First-principles data

At the HSE06 level, Rb2SiSb2 (No. 72) (ε_biax = +0.5% in the (010) plane) shows a theoretical band gap of 1.2 eV.
At the PBE0 level, C2H6Cl5SeTa (No. 36) (+2.25% [001]/[100] shear strain) (remark: doubtful: the cell may not be fully relaxed) shows a theoretical band gap of 4.0 eV.
At the HSE06@PBE level, SnGe2SeTe2 (No. 8) (-0.75% strain applied along the [010] axis) shows a theoretical band gap of 0.5 eV.
At the MVS level, B5N3PAs (Imm2) shows a theoretical band gap of 0.7 eV.
According to HSE06, MnCu2Zn (No. 123) (ε_biax = -1.5% in the (001) plane) has a theoretical band gap of 0.0 eV.
At the PBEsol level, Ir5CoAl4 (No. 123) (ε_biax = -1% in the (001) plane) shows a theoretical band gap of 0.0 eV.
At the r2SCAN0 level, tetragonal palladium(II) sulfide (+1.2% strain applied along the [100] axis) shows a theoretical band gap of 1.6 eV. In the lab, unstrained PdS (P42/m) shows a band gap of 1.6 eV.
According to HSE06+D3, C8H14O6Se2 (P-1) has a theoretical band gap of 6.0 eV.
According to PBEsol+DMFT, Ta6Mo (No. 139) has a theoretical band gap of 0.0 eV.
According to PBE0-1/3, In5AlP6 (No. 6) (+2.25% (010) biaxial strain, out-of-plane dimension fixed) has a theoretical band gap of 2.5 eV.
According to PBEsol, MAX-phase Mo2GaC has a theoretical band gap of 0.0 eV. When Mo2GaC (P63/mmc) is measured, the band gap is 0 eV (MAX phase, a metal, no gap).
At the PBEsol level, AgPd5AlGa (No. 107) shows a theoretical band gap of 0.0 eV.
At the HSE06 level, MgZn6S6Se (No. 160) (at 1.5 GPa) shows a theoretical band gap of 2.8 eV.
At the revPBE0 level, CdZn2O3 (P3m1) (+0.75% biaxial strain in the (10-10) plane) shows a theoretical band gap of 1.8 eV.
At the r2SCAN0 level, MgAgScSe3 (No. 8) (at the lattice parameters of MgAgGaSe3) shows a theoretical band gap of 3.5 eV.
At the LDA level, Y2H2BrI3 (No. 156) (P3m1 configuration, 20% heteroatomic pairs) shows a theoretical band gap of 2.8 eV.
At the HSE06 level, FeCuP2O6 (R3) (remark: doubtful: the cells may be in different spin or electronic states, so their differences needn't come from the stated change) shows a theoretical band gap of 1.2 eV.
At the WC level, LaPdCuZn (R3m) shows a theoretical band gap of 0.0 eV.
At the PBEsol+D3(BJ) level, B1 sodium fluoride shows a theoretical band gap of 6.4 eV. Measurements on NaF (Fm-3m) find a band gap of 11.5 eV.
At the PBEsol level, Cu3FePdNi3 (No. 99) shows a theoretical band gap of 0.0 eV.
According to HSE06, RuS2 (ruthenium disulphide) (No. 194) has a theoretical band gap of 0.0 eV. Experiment gives RuS2 (Pa-3) a band gap of 1.3 eV.
At the HISS level, Y2AuPd3 (No. 99) (+1% strain applied along the [100] axis) shows a theoretical band gap of 0.0 eV.
According to sX-LDA, hexagonal diamond silicon (No. 194) has a theoretical band gap of 0.7 eV. As measured, it has an optical gap of 1.2 eV (4H, single crystal).
At the r2SCAN+rVV10 level, Ba2PtPdPb4 (No. 38) shows a theoretical band gap of 0.0 eV.